formula, space group, system, functional, remark, result, measured
Cd2AsI, "P-6m2, hexagonal", under an applied pressure of 0.5 GPa, LAK, -, density of states within about 0.2 eV of the Fermi energy 0.168 states/eV per atom; Fermi-surface average of v_F 4.498 10⁵ m/s, -
MgGe2WO5, "P3m1, trigonal", under an applied pressure of 0.5 GPa, PBE, doubtful, density of states within about 0.2 eV of the Fermi energy 0.296 states/eV per atom, -
Heusler Cu2CoSn, -, -, TPSS, -, density of states within about 0.2 eV of the Fermi energy 0.655 states/eV per atom; Fermi-surface average of v_F 3.947 10⁵ m/s; spin polarisation in the vicinity of the Fermi level -49.41 %; maximum local spin moment 1.364 μB, -
HfZrCN, "P2_1/m, monoclinic", +1.12% shear deformation between [100] and [010], PBE, -, density of states within about 0.2 eV of the Fermi energy 0.252 states/eV per atom, -
PbSiGe2, "Pmm2, orthorhombic", +2.25% shear deformation between [100] and [001], PBEsol, -, density of states within about 0.2 eV of the Fermi energy 0.084 states/eV per atom; elastic strain energy 1.605 meV atom⁻¹; shear stress τ 0.895 GPa, -
Mn, "Im-3m, cubic", -, PBE, not the ground state, density of states within about 0.2 eV of the Fermi energy 2.044 states/eV per atom; Fermi-surface average of v_F 2.645 10⁵ m/s; spin polarisation in the vicinity of the Fermi level 50.53 %; G_Hill 57.03 GPa; E_VRH 159.0 GPa; elastic stiffness constant C11 264.5 GPa, "Mn (complex cubic, I-43m): Young's modulus = 201 GPa; Mn (α, I-43m): shear modulus = 79.5 GPa"
Ga2Al2N3As, P3m1, "+2% uniaxial strain along [11-20], other dimensions held", PBE+D4, -, density of states within about 0.2 eV of the Fermi energy 0.158 states/eV per atom; elastic strain energy 3.141 meV atom⁻¹; applied uniaxial stress (σ > 0 for tension) 4.075 GPa, -
Ni3Cu3Sn2 intermetallic, "Pm, monoclinic", [100] axis strained uniaxially by -2%, LDA, -, density of states within about 0.2 eV of the Fermi energy 0.449 states/eV per atom; elastic strain energy 1.206 meV atom⁻¹; applied uniaxial stress (σ > 0 for tension) -1.420 GPa, -